r2SCAN+rVV10 run on bare TiN(100) surface, reaction Mo(cht)(CO)3 → Mo(cht)(CO)2* + CO* (Mo(cht)(CO)3 = tricarbonyl(cycloheptatriene)molybdenum) at a full inhibitor layer of trimethoxy(propyl)silane (bound by Si(nPr)(OMe)3 → SiC5H13O2* + CH3O*; 1.7 per nm²), 1.78 nm² periodic slab model finished: length of the reacting Mo–C bond in the transition-state structure = 2.87 Å, length of the reacting C–Ti bond in the transition-state structure = 2.22 Å